Simulation summary

* Ia-3 In2O3(110) on Ia-3 Dy2O3(110): r2SCAN+rVV10 work of separation W_sep 3.01 J/m2, minimum atom–atom distance between film and substrate 2.14 Å, interface dipole Δ 1.56 eV
* Ti(0001) on LaScO3(100) (orthorhombic perovskite structure): r2SCAN+rVV10 (remark: this method failed a lab check: a work of adhesion's change between two substrates) work of separation W_sep 2.28 J/m2, work of adhesion (lesser of the work of separation and twice the metal surface energy) 2.28 J/m2, contact angle (CA) 93.0 °